{"compound": "Rb2BaNb2O7", "space_group": "C2/m", "method": "r2SCAN", "field gradient Vzz (Rb) [×10²¹ V/m²]": 1.47, "field gradient's asymmetry (Rb)": 0.01, "quadrupole coupling size (Rb) [MHz]": 4.74, "highest NQR line (Rb) [MHz]": 2.37, "field gradient Vzz (Ba) [×10²¹ V/m²]": 2.42, "field gradient's asymmetry (Ba)": 0.07}
{"compound": "LiIn5O8", "space_group": "F-43m", "method": "r2SCAN", "volume [Å³ per atom]": 13.2}